Calculated properties

| compound | symmetry | system | functional | remark | result |
|---|---|---|---|---|---|
| interstitial O at the (112)[1-10] symmetric tilt grain boundary in θ-CuAl2 | - | 1.21 solute atoms per nm² | r²SCAN | may include another fault beside the boundary; a lower structure may exist | shortest O-Al contact 1.77 angstrom; segregation-induced normal expansion of the grain boundary, relative to the undecorated boundary 0.06 angstrom |
| NiAl | Pm$\bar{3}$m, no. 221 | oxygen trapped by the aluminum vacancy, O next to 4 Al and 1 Ni, one Ni atom moved from its own site to a site of Al | r²SCAN | - | nearest O–Al separation 1.95 angstrom; nearest O–Ni separation 1.96 angstrom; distance from O to the nearest ideal Ni lattice site (vacant) 1.19 angstrom |
| Ru2Al3 | I4/mmm | O trapped at a vacancy of Ru, O next to 5 Al | r²SCAN | - | nearest O–Al separation 1.80 angstrom; distance from O to the nearest ideal Ru lattice site (vacant) 1.33 angstrom |
| Al | Fm$\bar{3}$m, no. 225 | interstitial O paired with Ta substituting for Al, 108-site supercell, 2.16 Å apart, sharing 3 host neighbours, O beside 3 Al | r²SCAN | - | nearest O–Al separation 1.82 angstrom |